Simulation summary

r²SCAN+rVV10 run on Cd2GeTe4 [I-4] finished: magnetization M = 0.0 μ_B/atom
r²SCAN+rVV10 run on BaTeO3 [P21/m] finished: magnetization M = 0.0 μ_B/atom
r²SCAN+rVV10 run on Y2CuSe [R-3m] (remark: the magnetic order is undecided) finished: magnetization M = 0.0 μ_B/atom
r²SCAN run on Ti6O [P-31c] finished: magnetization M = 0.0 μ_B/atom
r²SCAN run on Fe2P-type Mn2P (remark: the magnetic order is undecided) finished: magnetization M = 1.4 μ_B/atom
HSE06+D3 run on Sr3Sc2O5I2 [I4/mmm] finished: magnetization M = 0.0 μ_B/atom
HSEsol run on MgCdO2 [Pna21] finished: magnetization M = 0.0 μ_B/atom
r²SCAN run on MnCo [R-3m] (remark: the magnetic order is undecided) finished: magnetization M = 0.0 μ_B/atom
r²SCAN run on Ta3Mo5 [P4/mmm] finished: magnetization M = 0.0 μ_B/atom
r²SCAN run on MnGa4 [Im-3m] finished: magnetization M = 0.0 μ_B/atom
r²SCAN run on Ag2CuAsS4 [I-4] finished: magnetization M = 0.0 μ_B/atom
PBEsol run on CeOs2Si2 [I4/mmm] finished: magnetization M = 0.0 μ_B/atom